Simulation summary

At the r²SCAN level, Sc2Pd4GeSi [Amm2] shows a mean Bader basin volume (Sc) of 10.9 Å³, a mean Bader basin volume (Pd) of 19.8 Å³, a mean Bader basin volume (Ge) of 15.4 Å³ and a mean Bader basin volume (Si) of 13.4 Å³.
At the r²SCAN level, Sr3WO6 [P21/c] shows a mean Bader basin volume (Sr) of 16.6 Å³, a mean Bader basin volume (W) of 8.6 Å³ and a mean Bader basin volume (O) of 14.9 Å³.
At the r²SCAN level, La4GaC [Cmc2_1] shows a mean Bader basin volume (La) of 28.7 Å³, a mean Bader basin volume (Ga) of 38.3 Å³ and a mean Bader basin volume (C) of 18.0 Å³.
According to r²SCAN, Y5Pt2Ag [I4/mcm] has a mean Bader basin volume (Y) of 18.8 Å³, a mean Bader basin volume (Pt) of 34.2 Å³ and a mean Bader basin volume (Ag) of 39.3 Å³.
According to r2SCAN+U+rVV10, Cs3VBr6 [R-3c] has a mean Bader basin volume (Cs) of 38.3 Å³, a mean Bader basin volume (V) of 10.4 Å³ and a mean Bader basin volume (Br) of 39.3 Å³.
At the r2SCAN+rVV10 level, Au2UI8 [P-1] shows a mean Bader basin volume (Au) of 26.1 Å³, a mean Bader basin volume (U) of 20.4 Å³ and a mean Bader basin volume (I) of 43.9 Å³.
At the r²SCAN level, CaScPt2Zn2 [P-3m1] shows a mean Bader basin volume (Ca) of 14.3 Å³, a mean Bader basin volume (Sc) of 10.7 Å³, a mean Bader basin volume (Pt) of 28.9 Å³ and a mean Bader basin volume (Zn) of 16.2 Å³.
At the r²SCAN level, PdAu4Sn [C2/m] shows a mean Bader basin volume (Pd) of 16.4 Å³, a mean Bader basin volume (Au) of 18.6 Å³ and a mean Bader basin volume (Sn) of 16.5 Å³.